According to rev-vdW-DF2, a sheet of NbSe2I2 (C2/m) (1 layer) has a VBM depth below vacuum of 5.35 eV. At the DFT-HSE06 level, the (101) surface of BaAl2Si2 (I4/mmm) (4.0 Å film) shows a VBM depth below vacuum of 4.82 eV. According to DFT-r2SCAN, the point defect S_{Fe} in LiLa2FeO6 (R-3) (1 in 4) (remark: not the ground state) has a lattice constant a of 5.412 Å, a c-axis lattice parameter of 13.07 Å, a mean dopant–neighbour distance over the 6 closest atoms of 1.677 Å and an atomic volume change ΔΩ/Ω0 of -1.423 %. At the HISS level, the (010) surface of Y5ScN6 (C2/m) (15.3 Å film) shows a theoretical minimum direct band gap of 1.523 eV. According to DFT-r2SCAN, the (100) facet of YNi2SiP (I4mm) (3.9 Å film) has an average DOS within approximately ±0.2 eV of the Fermi level of 0.475 states/eV per atom. According to DFT-HSE06, the (100) facet of LaFeCoB2 (I-4m2) (7.3 Å film) has a theoretical band gap of 0.00 eV. At the WC level, Ti3Cr3Si2 (R32) (remark: doubtful: it includes the strain energy of another functional's geometry) shows a mixing energy relative to Ti3Si and Cr3Si in the Pm-3n structure of 36.10 meV atom⁻¹. According to r2SCAN+rVV10, Sn substituting for As in Cs3As (P63cm) (1 in 6) has a substitution energy E_sub of 1.65 eV. At the r2SCAN+rVV10 level, Bi substituting for Sb (site 1 of 3) in SbTe (P-3m1) (1 in 24) shows a theoretical HOMO-LUMO gap of 0.016 eV. At the DFT (LDA) level, a (001) film of ScPdGa (about 8 Å thick, with In for the outermost Ga) shows a workfunction of 4.65 eV. According to DFT-PBEsol, the (001) facet of MgIn4Ga4 (I4/mmm) (9.4 Å film) has a theoretical band gap of 0.00 eV. According to DFT-HSE06, the (110) surface of TiNiCuAl (F-43m) (10.4 Å film) has a workfunction of 4.27 eV. At the MS0 level, a neutral Ga vacancy (site 2 of 4) in InGa4AlP6 (Pmm2) (24-atom cell, from the pure elements) (remark: doubtful: it includes the strain energy of another functional's geometry) shows a formation enthalpy of 4.87 eV. According to DFT-HSE06, In3AlAsSb3 (Cm) has a theoretical band gap of 0.18 eV. At the rMS-RPBEl level, the (11-20) surface of C40 VSi2 (P6422) (7.6 Å film) shows an average DOS within approximately ±0.2 eV of the Fermi level of 0.615 states/eV per atom. According to DFT-r2SCAN, a film, in (001) orientation, of Hf4VC5 (about 11 Å thick ({100} on the underlying cubic axes), with Ge for the outermost C) has an average DOS within approximately ±0.2 eV of the Fermi level of 0.528 states/eV per atom. According to optPBE-vdW, CuAg3Hg2Si2S8 (P1) (remark: doubtful: it includes the strain energy of another functional's geometry) has a mixing energy relative to Cu2HgSiS4 and Ag2HgSiS4 in the Pmn21 structure of 5.877 meV atom⁻¹. According to DFT-PBEsol, ZrTa3C4 (R-3m) has an average DOS within approximately ±0.4 eV of the Fermi level of 0.294 states/eV per atom. At the DFT-r2SCAN level, a neutral Ni vacancy (next to 2 Ni and 6 Sn) in Ni3Sn4 (R-3m) (28-atom cell) shows a mean outward NN displacement Δr around the defect of -0.006 Å and a greatest distance moved by any host atom of 0.042 Å. At the r2SCAN+SOC level, the neutral point defect As_{Sn} (site 3 of 3) in Ba2Au3Sn4As (P-4m2) (30-atom cell) shows an average DOS within approximately ±0.4 eV of the Fermi level of 0.367 states/eV per atom. According to DFT-HSE06, the (110) surface of CaZn (Pm-3m) (10.2 Å film) has a workfunction of 3.10 eV. According to DFT-HSE06, Sc3AlSe4Te2 (C2) has a modulus of rigidity (Hill average) of 28.02 GPa, a VRH Young's modulus of 70.27 GPa, a maximum zone-centre vibrational frequency of the computational cell of 308.1 cm⁻¹, a mixing energy relative to Sc2Se2Te and Al2Se2Te in the Immm structure of 22.79 meV atom⁻¹, a ν (Hill average) of 0.254 and an aggregate compressional wave velocity VP of 4.285 km/s. At the DFT (LDA) level, the (10-10) facet of Mg3RhPt2 (P-3m1) (7.6 Å film) shows a theoretical band gap of 0.00 eV. At the DFT-HSE06 level, the (11-20) facet of CsO3Br (R3m) (9.7 Å film) shows a theoretical band gap of 6.16 eV.